Task: estimate the WC result for the (100) surface of tetragonal gallium phosphate [I-4] (7.4-Å-thick slab) (remark: doubtful: it includes the strain energy of another functional's geometry).
Answer: surface energy γ 0.9 J/m²

Task: estimate the DFT (r2SCAN) result for the (11-20) surface of rhombohedral Al5PAs3Sb [R3m] (6.1-Å-thick slab).
Answer: surface energy γ 0.8 J/m²

Task: estimate the MACE-MPA-0 (machine-learned potential) result for the (010) surface of orthorhombic lead sesquioxide [Cmcm] (22.2-Å-thick slab).
Answer: surface energy γ 0.3 J/m²

Task: estimate the DFT (r2SCAN) result for the (010) surface of Fe2Co2PtNi [Amm2] (3.6 Å film) (remark: doubtful: it includes the strain energy of another functional's geometry).
Answer: surface energy γ 2.4 J/m²

Task: estimate the EAM (force field) result for the (100) surface of monoclinic W3Mo2 [C2/m] (10.6-Å-thick slab).
Answer: surface energy γ 2.7 J/m²

Task: estimate the DFT (PBEsol) result for the (11-20) surface of rhombohedral CdInAlO4 [R3m] (5.0-Å-thick slab) (remark: doubtful: it includes the strain energy of another functional's geometry).
Answer: surface energy γ 1.2 J/m²

Task: estimate the revTPSS result for the (110) surface of tetragonal RhTaO4 [I41md] (7.1-Å-thick slab) (remark: doubtful: it includes the strain energy of another functional's geometry).
Answer: surface energy γ 1.4 J/m²

Q: What does DFT (PBEsol) give for the (110) surface of B2 HfCo [Pm-3m] (11.0-Å-thick slab) (remark: not the ground state)?
A: The surface energy γ is 1.9 J/m².

Task: estimate the DFT (PBEsol) result for the (010) surface of Ta3CN2 [Amm2] (18.3 Å film).
Answer: surface energy γ 3.5 J/m²

Task: estimate the DFT (PBEsol) result for the (10-10) surface of B4 zinc oxide (8.5-Å-thick slab) (remark: doubtful: it includes the strain energy of another functional's geometry).
Answer: surface energy γ 0.9 J/m²

Q: What does DFT (PBEsol) give for the (100) surface of monoclinic MnFeGe2 [P21] (4.6-Å-thick slab)?
A: The surface energy γ is 1.5 J/m².

Q: What does DFT-LDA give for the (10-10) surface of 6H-zinc sulfide (4.3-Å-thick slab)?
A: The surface energy γ is 1.0 J/m².

Q: What does DFT (PBEsol) give for the (010) surface of Cd2HgSTe2 [Imm2] (6.7 Å film)?
A: The surface energy γ is 0.3 J/m².

Task: estimate the DFT (r2SCAN) result for the (100) surface of SnSiO4 [P-421m] (9.1 Å film) (remark: doubtful: it includes the strain energy of another functional's geometry).
Answer: surface energy γ 1.1 J/m²

Task: estimate the PET-OMAD-S+D3(BJ) (machine-learned potential) result for the (10-10) surface of wurtzite CuCl [P63mc] (6.6 Å film) (remark: doubtful: the cells may differ in a second way, such as a distortion that only some of them made, so their differences needn't come from the stated change).
Answer: surface energy γ 0.3 J/m²

Task: estimate the vdW-DF result for the (110) surface of rock-salt SrTe [Fm-3m] (4.7 Å film) (remark: doubtful: it includes the strain energy of another functional's geometry).
Answer: surface energy γ 0.6 J/m²